Compound & Symmetry & Method & Remark & Excess enthalpy over a mechanical mixture of P4/nmm WO3 and P4/nmm MoO3 [meV/atom] \\
\hline
ordered Mo0.5W0.5O3 & P4mm, #99 & r²SCAN & doubtful: the cell and its end members may not have kept one structure & 3.088 \\